Computed values

Within r2SCAN+rVV10, a single Mn atom adsorbed on the Ta(110) surface at a biaxial tensile strain of 1.5% is found to have a minimum adatom–Ta distance in the ground-state adsorption geometry of 2.65 Å, an elevation above the unadsorbed surface's outermost atom at the energetically lowest site of 1.97 Å, a QTAIM (Bader) charge at the minimum-energy site of -0.04 e and a magnitude of the adatom's Hirshfeld magnetic moment (spin only) at the lowest-energy site of 4.15 μB.